Calculated properties

| Formula | System | Theory | Remark | Result |
|---|---|---|---|---|
| Mo(CO)6 adsorbed on a free monolayer of WSe2 | coverage 0.66 per nm², intact | r2SCAN+rVV10 | - | shortest nonbonded O···Se distance between adsorbate O and surface Se 3.47 angstrom |
| CoCp2 adsorbed on bare Cu(111) | coverage 1.14 per nm², intact | r2SCAN+rVV10 | this method missed its lab check | energy of adsorption, negative when adsorption is favorable -1.11 eV |